| crystal | case | theory | result |
|---|---|---|---|
| initially bare Mo(100), then modified (added F: 2.5 per nm²) | recoil ejection of Mo from the surface, kick along the outward normal to the Mo atom, which has 9 Mo-Mo and 1 Mo-F bonds to the surface and lies 1.70 Å below the highest atom, 0.79 nm² cell at 0 K, one trajectory after a recoil of 7.291 eV | r2SCAN molecular dynamics | spin moment inside the atomic spheres of the molybdenum at 15.09 fs 0.00 μ_B; spin moment inside the atomic spheres of the molybdenum at 32.52 fs 3.27 μ_B; spin moment inside the atomic spheres of the molybdenum at 51.47 fs 3.90 μ_B; spin moment inside the atomic spheres of the molybdenum at 71.09 fs 4.19 μ_B; spin moment inside the atomic spheres of the molybdenum at 100.51 fs 4.38 μ_B; spin moment inside the atomic spheres of the molybdenum at 133.2 fs 4.46 μ_B |
| 1L MoS2 with 2.9 O_S substitutions per nm² | recoil ejection of Mo from the surface, kick along the outward normal to Mo, 4 Mo-S and 2 Mo-O bonds to the surface, 1.66 Å below the highest atom, 1.40 nm² cell at 0 K, one trajectory at 19.8 eV recoil | r2SCAN molecular dynamics | spin moment inside the atomic spheres of the molybdenum at 8.64 fs 0.00 μ_B; spin moment inside the atomic spheres of the molybdenum at 18.78 fs 1.33 μ_B; spin moment inside the atomic spheres of the molybdenum at 28.39 fs 2.40 μ_B; spin moment inside the atomic spheres of the molybdenum at 40.42 fs 2.93 μ_B; spin moment inside the atomic spheres of the molybdenum at 53.16 fs 3.18 μ_B; spin moment inside the atomic spheres of the molybdenum at 64.91 fs 3.38 μ_B |